{"formula": "Hf3Si3N8", "sg": "C2", "case": "external pressure of 5 GPa", "xc": "r²SCAN", "V/N [A^3/atom]": 11.3}
{"formula": "TaSi4C5", "sg": "R3m", "xc": "GFN1-xTB (tight binding)", "V/N [A^3/atom]": 11.8}
{"formula": "Si5C3", "sg": "Pm", "case": "[100] axis strained uniaxially by -1%", "xc": "PET-MAD-S 1.6 (machine-learned potential)", "V/N [A^3/atom]": 12.5}
{"formula": "Al2PAs", "sg": "P-4m2", "case": "P-4m2 order with 67% unlike pairs", "xc": "PET-OMAD-S (machine-learned potential)", "V/N [A^3/atom]": 21.6}
{"formula": "MgCsCl3", "sg": "P63/mmc", "xc": "PET-OMat-S (machine-learned potential)", "V/N [A^3/atom]": 30.1}
{"formula": "Sn3Si7", "sg": "R3m", "xc": "PET-MAD-S 1.6 (machine-learned potential)", "V/N [A^3/atom]": 24.3}
{"formula": "ordered Cd0.25Zn0.75O", "sg": "R3m", "xc": "MACE-MPA-0 (machine-learned potential)", "V/N [A^3/atom]": 13.5}
{"formula": "Ni2PtCo3Fe2", "sg": "Pmmm", "case": "ε_biax = -2% in the (001) plane", "xc": "GGA-PBEsol", "V/N [A^3/atom]": 11.1}
{"formula": "TiLa2BaO6", "sg": "R32", "case": "external pressure of 2 GPa", "xc": "PW91", "V/N [A^3/atom]": 17.7}
{"formula": "Ti3Ni3Ge2Si", "sg": "P-6", "xc": "optB88-vdW", "V/N [A^3/atom]": 13.8}
{"formula": "Pb3GeSn2", "sg": "P3m1", "case": "external pressure of 4 GPa", "xc": "PET-OMat-S (machine-learned potential)", "V/N [A^3/atom]": 34.1}
{"formula": "cubic perovskite HfSrO3", "xc": "PET-OMat-S (machine-learned potential)", "V/N [A^3/atom]": 14.2}
{"formula": "Ru8Nb4TaTi3", "sg": "P4mm", "xc": "PET-OMat-S (machine-learned potential)", "V/N [A^3/atom]": 15.5}
{"formula": "W2ZnCdO8", "sg": "P2", "case": "ε_biax = +3% in the (010) plane", "xc": "GGA-PBEsol", "V/N [A^3/atom]": 12.1}
{"formula": "CsCl-type ZrCu", "case": "ε_biax = +3% in the (111) plane", "xc": "PET-OMat-S (machine-learned potential)", "V/N [A^3/atom]": 18.0}
{"formula": "TaBiBa2O6", "sg": "R-3", "xc": "GGA-PBE", "V/N [A^3/atom]": 16.1}